First-principles data

| compound | space group | system | lab value | method | hole mass (harmonic mean over directions) [m_e] |
|---|---|---|---|---|---|
| zinc-blende ZnSe | F-43m, No. 216 | +3.6% biaxial strain in the (001) plane | unstrained ZnSe (zincblende, F-43m): hole mass = 0.6 m_e | LDA (VWN) | 0.174 |